Within DFT (PBE), TiNiGeSi (Pm) (under uniaxial strain of +2% in the [100] direction) is found to have a density of states within about 0.2 eV of the Fermi level of 0.611 states/eV per atom, an energy relative to the unstrained cell of 2.716 meV/atom and a uniaxial stress, positive in tension of 3.080 GPa.